DFT results

Crystal & Case & Theory & Remark & ω$_{harm}$ [cm^-1] \\
\hline
hydroxylated (101) face of α-cristobalite SiO$_2$ with 4.9 OH nm⁻² present as single silanols & band of the Si-O stretch of O bonded to Hf and Si (mixed with the Hf-O stretch of O bonded to Hf and Si; one mode per cell) at the reacting site before the step O-HfCl3* + tBuOH → O-HfCl2(OtBu)* + HCl (earlier: HfCl4 binds at O-H and loses Cl as HCl), 1.6 nm² surface cell & rev-vdW-DF2 & such values missed their lab check in r2SCAN+rVV10 & 998 \\